Computed values

1. YLaO₂Te (space group I4mm), biaxially strained by -0.8% in the (001) plane: r2SCAN+rVV10 electron effective mass 4.40 m_e
2. Rb2CaSe2O8 (space group R-3m), -2.25% biaxial strain in the (0001) plane, other dimensions held: TASK electron effective mass 0.68 m_e